Simulation summary

Q: What does DFT (r2SCAN) give for HfZrI8 in P-1?
A: The volumetric mass density is 4.86 g/cm³, the energy above the convex hull of competing phases is 1 meV atom⁻¹ and the cohesive energy is 3.28 eV atom⁻¹.

Q: What does r2SCAN+rVV10 give for Mg₉Te₂Se₅S₂ in Pmn2₁?
A: The volumetric mass density is 3.23 g/cm³, the energy above the convex hull of competing phases is 48 meV atom⁻¹ and the cohesive energy is 3.65 eV atom⁻¹.

Q: What does the study of adsorption in HSE06 (starting from r2SCAN's structures) give for the (12-30) surface plane of magnesium zinc oxide Mg₄Zn₃O₇ in P6₃ (remark: at this coverage)?
A: The E_ads(H) from HSE06 is 0.52 eV.

Q: What does DFT (r2SCAN) give for the barium iridium oxide Ba₂IrO₆ in Fm-3m?
A: The site magnetic moment (max.) is 0.30 μB, the μ_0M_s is 0.07 T, the magnitude of the spin polarization at the Fermi level is 62 % and the energy advantage of parallel spin alignment over the best alternative arrangement is 7 meV per magnetic atom.

Task: estimate the the study of doping limits (r2SCAN+rVV10, against HSE06's band edges) result for the copper aluminum iodide CuAlI₄ in I-4.
Answer: p-type doping limit relative to the valence band maximum -0.06 eV and n-type doping limit below the conduction band minimum 2.34 eV

Task: estimate the r2SCAN+rVV10 result for the beryllium tungsten nitride BeWN₂ in P6₃mc.
Answer: ΔEf -0.97 eV atom⁻¹

Q: What does r2SCAN+rVV10 give for the tantalum tungsten oxide Ta₂W₂O₁₁ in R-3m?
A: The volumetric mass density is 6.53 g/cm³, the energy above the convex hull of competing phases is 60 meV atom⁻¹ and the cohesive energy is 6.93 eV atom⁻¹.

Q: What does HSE06+D3 give for La2SeS2 in Pnma?
A: The volume is 24.7 A^3/atom.

Task: estimate the r2SCAN+rVV10 result for RbSc7Ta2B16O2 in P-6m2.
Answer: ΔEf -1.21 eV atom⁻¹

Q: What does DFT (PBEsol) give for the platinum rhenium nitride PtReN₂ in P6₃/mmc?
A: The volume is 11.0 A^3/atom.

Task: estimate the DFT (r2SCAN) result for Fe2NiAl3 in P2/m.
Answer: site magnetic moment (max.) 2.01 μB, μ_0M_s 0.00 T, magnitude of the spin polarization at the Fermi level 0.00 % and energy advantage of parallel spin alignment over the best alternative arrangement -32 meV per magnetic atom

Q: What does DFT (r2SCAN) give for the copper magnesium zinc telluride Cu₂Mg₉Zn₁₄Te₂₄ in Pm?
A: The volume is 29.6 A^3/atom.

Task: estimate the hybrid DFT (HSE06) result for rhombohedral LaFeO₃.
Answer: calculated band-gap energy 3.73 eV

Task: estimate the DFT (r2SCAN) result for the Zr-Ru-In compound Zr₂Ru₃In₂ in I4/mmm.
Answer: volume 17.8 A^3/atom

Q: What does r2SCANh give for double perovskite La₂CuRhO₆?
A: The calculated Eg (direct) is 0.95 eV, the calculated fundamental gap including spin–orbit effects is 0.63 eV and the volumetric mass density is 7.43 g/cm³.

Task: estimate the DFT (r2SCAN) result for Hf₅Ir₂Cu₃AlSn₄ in C2.
Answer: ΔEf -0.58 eV atom⁻¹